DFT results

| compound | symmetry | method | result |
|---|---|---|---|
| Li2CsCl3 | P-4m2 | PET-OMAD-S (machine-learned potential) | largest normal-mode wavenumber at the simulation cell's Brillouin-zone center 390.7 cm⁻¹ |
| Cd2Cu2KCsS4 | Cmm2 | r2SCAN | largest normal-mode wavenumber at the simulation cell's Brillouin-zone center 399.1 cm⁻¹ |
| InTlCs2O4 | P2/m | r2SCAN | largest normal-mode wavenumber at the simulation cell's Brillouin-zone center 449.9 cm⁻¹ |
| Cd4CaSrO6 | C2 | r2SCAN | largest normal-mode wavenumber at the simulation cell's Brillouin-zone center 474.5 cm⁻¹; mixing enthalpy with respect to C2/m SrCa5O6 and C2/m SrCd5O6 -6.500 meV per atom |
| CuAgCs2Te2 | Amm2 | MACE-MPA-0 (machine-learned potential) | largest normal-mode wavenumber at the simulation cell's Brillouin-zone center 170.3 cm⁻¹ |
| Al2Mn | P4/mmm | PET-OMat-S (machine-learned potential) | largest normal-mode wavenumber at the simulation cell's Brillouin-zone center 400.6 cm⁻¹ |
| Re2NiSn3 | Cmmm | SevenNet-0 (machine-learned potential) | largest normal-mode wavenumber at the simulation cell's Brillouin-zone center 203.3 cm⁻¹ |
| B2AsP | Cm | HISS | largest normal-mode wavenumber at the simulation cell's Brillouin-zone center 818.9 cm⁻¹; mixing enthalpy with respect to P63mc BAs and P63mc BP 16.33 meV per atom |